At the HSE06 level, a substitutional cadmium impurity at the gallium site (Cd_Ga) (16-fold site) in Y7Ga3N2 (P2/m) (on 1 of 6 sublattice sites) shows a density of states within about 0.4 eV of the Fermi level of 0.375 states/eV per atom.
At the r2SCAN level, CaNbO3 (R-3m) shows a volume of 13 Å³/atom.
At the mBEEF level, Hf3Ti3TeS5Se6 (P3) (far pair) (remark: doubtful: it includes the strain energy of another functional's geometry) shows an interaction energy of the pair (negative for attraction) of -0.504 eV.
At the vdW-DF-C09 level, a substitutional cadmium impurity at the copper site (Cd_Cu) in CuGa3As2Se2 (P-4m2) (on 1 of 4 sublattice sites) shows a calculated gap between filled and empty levels of 0.000 eV.
According to rVV10, a free-standing 2D crystal of ordered Hf0.75Ti0.25S2 (R-3m) (2-layer stack) has a cleavage energy of 0.4 J/m2.
At the MS1 level, HfZr2TiN4(11-20) (P3m1) (d_slab = 6.2 Å) shows a density of states within about 0.2 eV of the Fermi level of 0.536 states/eV per atom.
At the r2SCAN level, a neutral arsenic vacancy (V_As) (next to 2 Ga and 2 In) in In2Ga3PAs4 (Cm) (30-atom host supercell) shows a net spin moment of the cell of 0.995 μB and a largest spin moment on one atom of 0.191 μB.
At the BEEF-vdW level, Fe4Ga3Ge (P4/mmm) shows a density of states within about 0.4 eV of the Fermi level of 1.020 states/eV per atom, a spin polarisation near the Fermi level of -39.04 % and a largest spin moment on one atom of 0.737 μB.
At the OFR2 level, a neutral nitrogen vacancy (V_N) (next to 1 Mo and 3 Nb) in Nb2MoAl3N6 (P3m1) (48-atom host supercell) (remark: doubtful: the cells may differ in a second way, such as a distortion that only some of them made, so their differences needn't come from the stated change) shows a density of states within about 0.4 eV of the Fermi level of 0.328 states/eV per atom.
According to PBEsol, ScCuOS (P4/nmm) has a bulk modulus of 111 GPa.
At the HSE06 level, Pd8Te7Cl (P-3m1) (widely separated impurity pair) (remark: doubtful: it includes the strain energy of another functional's geometry) shows an interaction energy of the pair (negative for attraction) of -0.047 eV.
At the PBEsol level, a neutral chromium vacancy (V_Cr) (6-fold site) in KCr3O8 (P-1) (36-atom host supercell) (remark: doubtful: it relaxed to a cell whose proportions differ from the given one's by over 8%) shows a net spin moment of the cell of 3 μB and a largest spin moment on one atom of 1.190 μB.
According to LDA, a neutral copper vacancy (V_Cu) (12-fold site) in MgCu5 (P6/mmm) (36-atom simulation cell, Cu-rich chemical potentials) (remark: doubtful: it includes the strain energy of another functional's geometry) has a defect formation energy of 1.5 eV.
According to r2SCAN, Au substituting for Si in chalcopyrite ZnSiAs2 (I-42d) (1 in 10) has a lattice constant a of 5.582 Å, a lattice constant c of 11.11 Å, a mean distance from the doped site to its 4 nearest neighbours of 2.495 Å and a change in volume per atom of 0.788 %.
According to PBEsol, a neutral indium vacancy (V_In) in Ba3InS4Cl (I4/mcm) (36-atom supercell, referenced to the pure elements) has a defect formation energy of 4.1 eV.
At the SevenNet-l3i5+D3(BJ) (machine-learned potential) level, a free-standing 2D crystal of Sn3S5Se (P31m) (thickness 1 layer) shows a cleavage energy of 0.3 J/m2.